protactinium manganese germanide (PaMn2Ge2) (I4/mmm) by r²SCAN → net magnetization 0.1 μB per atom
BaGe2NbN5 (R3m) by r²SCAN → formation energy -0.7 eV per atom
GeS4 (C2) by r2SCAN+rVV10 → mass per unit volume 2.69 g/cc, E_compound − E_competing phases 22 meV per atom, E_coh 3.49 eV per atom
CuZnV2O6 (C2) by r2SCAN+U → cell volume per atom 12 A^3/atom